DFT results

a Si vacancy near the interface of SiO2 on 4H-SiC(1-100) (2.8 Å into the 4H-SiC from interface 1, at a site bonded to 4 C) was studied in DFT-HSE06 (remark: one site in one model; a metastable level; the defect moves or rebonds away from this site; this method missed its lab check), where its 0/-1 CTL referenced to the VBM of amorphous SiO₂ equals 4.08 eV and its (0/-1) charge transition level below the CBM of amorphous SiO₂ equals 3.39 eV.
Within DFT-HSE06, H interstitial defect in the vicinity of the orthorhombic Hf₀.₅Zr₀.₅O₂(100)/a-SiO₂ interface (within amorphous SiO₂, 1.8 Å off interface 1, attached to 1 O in charge state q = +1, to 1 Si in charge state q = -1) (remark: one site in one model; a metastable level; the H stays a proton, with its electrons on the stack's own atoms; this method missed its lab check) is found to have a 0/-1 CTL referenced to the VBM of amorphous SiO₂ of 2.86 eV and a (0/-1) charge transition level below the CBM of amorphous SiO₂ of 4.61 eV.
interstitial O near the a-Al₂O₃/a-SiO₂ interface (interface 1, depth 2.0 Å into a-Al₂O₃, CN(Al) = 1 and CN(O) = 1 for charge +1, CN(Al) = 3 for charge -2) was studied in DFT-HSE06 (remark: one site in one model; a metastable level; includes a wider rearrangement of the stack; not converged with the cell's size; its depth differs with its charge; this method missed its lab check), where its -1/-2 CTL referenced to the VBM of amorphous SiO₂ equals 1.99 eV and its (-1/-2) charge transition level below the CBM of amorphous SiO₂ equals 5.48 eV.
a vacancy on the Ga site near the interface of SiO₂ on both polar surfaces of GaN (depth 3.3 Å in GaN, interface 1 = Ga-polar (0001) GaN meeting SiO₂, 4 N nearest neighbours) was studied in DFT-HSE06 (remark: one site in one model; the defect moves or rebonds away from this site; this method missed its lab check), where its +2/0 CTL referenced to the VBM of amorphous SiO₂ equals 1.85 eV and its (+2/0) charge transition level below the CBM of amorphous SiO₂ equals 5.63 eV.
Within DFT-HSE06, oxygen at an interstitial site near the junction of monoclinic-phase HfO₂(001) and amorphous SiO₂ (5.1 Å into the monoclinic HfO2 from interface 2, bonded to 3 Hf + 1 O at charge +2, bonded to 3 Hf at charge -2) (remark: one site in one model; a metastable level; the defect moves or rebonds away from this site; this method missed its lab check) is found to have a 0/-1 CTL referenced to the VBM of amorphous SiO₂ of 2.67 eV, a (0/-1) charge transition level below the CBM of amorphous SiO₂ of 4.80 eV, a thermodynamic transition level ε(-1/-2) referenced to the valence band maximum of monoclinic HfO₂ of 1.58 eV, an EC(m-HfO₂) − E(-1/-2) of 4.10 eV, a -1/-2 CTL referenced to the VBM of amorphous SiO₂ of 2.14 eV and a (-1/-2) charge transition level below the CBM of amorphous SiO₂ of 5.33 eV.
a near-interface O vacancy in a-SiO₂/β-Ga₂O₃(2̄01) (site with 4 Ga nearest neighbours, 2.9 Å into β-Ga₂O₃ from interface 1) was studied in DFT-HSE06 (remark: one site in one model; not converged with the cell's size; this method missed its lab check), where its 0/-2 CTL referenced to the VBM of amorphous SiO₂ equals 4.56 eV and its (0/-2) charge transition level below the CBM of amorphous SiO₂ equals 2.91 eV.